Computed values

Within rev-vdW-DF2//r2SCAN+rVV10, the etch step Br2(g) → Br (held as an anion, near the surface but with no covalent bond to it) + Br (on its neighbour Si and the site's own Si), with the surface's Si-Si (the named bond) parted (the first reaction of Br2 near the Si-Si back bond of (*Si)2SiBr2; once the site has reacted with 1 Br2) on dimer-reconstructed Si(100)-(2×1) surface with each dimer atom capped by one Br (cell area 1.18 nm²) (remark: not checked against measurements; includes the strain of a crowded layer; one ligand starts as a bridge to another atom) is found to have an E_ads before reaction (negative = bound) of -0.32 eV and an energy of reaction, separated reactants to product of 0.86 eV.
Within rev-vdW-DF2//r2SCAN+rVV10, the reaction O-AlCl2* + H → O-AlCl* + HCl (ligand's removal by a hydrogen atom; following O-H* + AlCl3 → O-AlCl2* + HCl; the grafted Al is bonded to one O and one OH of the surface) on silanol-terminated SiO₂(101) in the α-cristobalite structure, α_OH = 4.9 OH/nm² (single silanols only) (surface supercell of 1.63 nm²) (remark: not checked against measurements) is found to have an E_ads before reaction (negative = bound) of -0.09 eV, a reaction energy from separated reactants to separated products of 0.64 eV, a reaction energy from separated reactants to adsorbed products, before desorption of 0.28 eV and an energy cost of desorbing the gaseous product from the surface of 0.36 eV.